r2SCAN+rVV10 gives the •Si≡Si_2O defect in the near-interface region of HfO2/SiO2 on (001)-oriented Si (structural model 2) (0.5 Å into the Si from interface 1, the upper (001) face of Si against SiO2, total charge 0, reaction: Si• + HF → Si-F + H) (remark: one path at one site in one model; the released atom ends up bonded, not free; not checked against measurements) an apparent activation energy relative to the separated neutral dangling bond and gas-phase HF of 0.46 eV and a final-state energy relative to the isolated neutral dangling bond and gas-phase HF of -2.53 eV.